| Compound | Space group | Case | Functional | Result |
|---|---|---|---|---|
| Nb2Se3 | P21/m, no. 11 | -0.5% biaxial strain parallel to (001) | DFT-PBE | near-Fermi-level density of states (DOS, window half-width ≈ 0.2 eV) 0.486 states/eV per atom; energy difference ΔE with respect to the unstrained lattice 0.479 meV atom⁻¹; mean in-plane stress (negative in compression) -0.619 GPa |
| Nb2CrSi6 | C222, no. 21 | - | revPBE | near-Fermi-level density of states (DOS, window half-width ≈ 0.2 eV) 0.423 states/eV per atom |
| CuCdO2 | P3m1 | - | rSCAN | near-Fermi-level density of states (DOS, window half-width ≈ 0.2 eV) 0.732 states/eV per atom; Fermi velocity averaged over the Fermi surface 1.961 10⁵ m/s |
| RuCu3 | P4/mmm | +4.5% shear strain between [110] and [001] | DFT-PBEsol | near-Fermi-level density of states (DOS, window half-width ≈ 0.2 eV) 0.799 states/eV per atom; Fermi velocity averaged over the Fermi surface 4.232 10⁵ m/s; energy difference ΔE with respect to the unstrained lattice 7.950 meV atom⁻¹; shear stress component 4.756 GPa |
| IrPdNi2Si2Ge2 | Pm, no. 6 | - | PBE+rVV10L | near-Fermi-level density of states (DOS, window half-width ≈ 0.2 eV) 0.300 states/eV per atom |
| ReCoCuPb | F-43m | - | DFT (r2SCAN) | near-Fermi-level density of states (DOS, window half-width ≈ 0.2 eV) 0.408 states/eV per atom; Fermi velocity averaged over the Fermi surface 4.276 10⁵ m/s; DOS spin polarization near EF 68.50 %; largest atomic spin magnetic moment 1.536 Bohr magnetons |
| CdSnP2 | P3m1, no. 156 | +1.5% uniaxial deformation along [11-20], cell otherwise fixed | DFT-PBE | near-Fermi-level density of states (DOS, window half-width ≈ 0.2 eV) 0.136 states/eV per atom; energy difference ΔE with respect to the unstrained lattice 1.699 meV atom⁻¹; uniaxial stress (tension positive) 1.285 GPa |
| Pb4C3Ge | P-43m, no. 215 | ε_[110] = -0.75%, uniaxial | DFT-PBE | near-Fermi-level density of states (DOS, window half-width ≈ 0.2 eV) 0.202 states/eV per atom; energy difference ΔE with respect to the unstrained lattice 0.393 meV atom⁻¹; uniaxial stress (tension positive) -0.666 GPa |